Calculated properties

| compound | space group | case | functional | remark | result | experiment |
|---|---|---|---|---|---|---|
| SrMoC | Cmm2 | - | r2SCAN | - | volume 25 Å³/atom | - |
| monoclinic ordered GeSe0.5S0.5 | Pm | - | rev-vdW-DF2 | - | formation energy -0.3 eV/atom | - |
| Cs4SrCdTe4 | I222 | - | r2SCAN+rVV10 | - | formation energy -1.3 eV/atom | - |
| tetragonal MgRu2O6 | P42/mnm | u: 5.0 | the RPA on the spins' coupling (on r2SCAN+U's orbitals) | - | lead of parallel spins by the RPA -329 meV per magnetic atom | - |
| AgCrVO4 | P4/nmm | - | r2SCAN+U | - | formation energy -1.7 eV/atom | - |
| monoclinic NiPd3Au7 | Cm | - | PBEsol | the magnetic order is undecided | largest atomic moment 0.32 μB; magnetisation 0.02 T; size of the spin polarisation at Fermi level 39 %; lead of parallel spins over the best other order 0.0 meV per magnetic atom | - |
| tetragonal Mn4Fe3Sb3 | I4/mmm | - | r2SCAN+rVV10 | - | density 7.73 g/cm³; energy above competing phases 171 meV/atom; cohesive energy 3.68 eV/atom; states at Fermi level 0.45 per eV per atom | - |
| BaGeO2 | P-1 | - | r2SCAN | - | volume 18 Å³/atom | - |
| rhombohedral Sb4Te2S | R-3m | (10-17) surface | r2SCAN+rVV10 | perhaps lowered by a distortion | surface energy 0.5 J/m2 | - |
| monoclinic Nb6C | P21/m | - | r2SCAN | - | density 8.25 g/cm³; energy above competing phases 31 meV/atom; cohesive energy 6.82 eV/atom; states at Fermi level 0.97 per eV per atom | - |
| monoclinic CrS | P21/c | - | HSE06 | - | formation energy -1.0 eV/atom | CrS (phase not stated): formation enthalpy -37.2 kcal/mol (298 K) |
| Fe3Al | Pm-3m | - | r2SCAN | - | density 6.60 g/cm³; energy above competing phases 74 meV/atom; cohesive energy 4.51 eV/atom; states at Fermi level 0.79 per eV per atom | Fe3Al (DO3, Fm-3m): density 6.72 g/cm³ (listed for Cr-containing Fe3Al (about 5% Cr, minor Mo, Nb, Zr, B)) |